| Crystal | System | Functional | Remark | Result |
|---|---|---|---|---|
| clean (2 × 1) Si(001) surface | band of the wag of SiH2 bonded to two Si (one mode per cell) at the reacting site after the step SiH2(g) → SiH2* (at the two atoms of one dimer (bare Si and bare Si)), cell area 2.4 nm² | PBEsol | not checked against measurements; the product may have lower forms; rough, from few k-points | infrared intensity (per cell, summed over both in-plane directions) 16 km/mol |
| α-cristobalite SiO2(101) with a single-silanol density of 4.9 nm⁻² | band of the bend of OH bonded to Si (mixed with the bend of CH bonded to two C and Hf; the higher in wavenumber of 2 such; one mode per cell) at the reacting site after the step O-H* + Hf(MeCp)2Me(OMe) → O-Hf(MeCp)2(OMe)* + CH4, cell area 1.6 nm² | r²SCAN+rVV10 | not checked against measurements; the product may have lower forms | infrared intensity (per cell, field normal to the surface) 120 km/mol |